Crystal; Symmetry; Theory; Remark; Harmonic average of the effective mass of holes over crystal directions [mₑ]
Ti2ZrHfO8; #25; LDA; doubtful; 1.113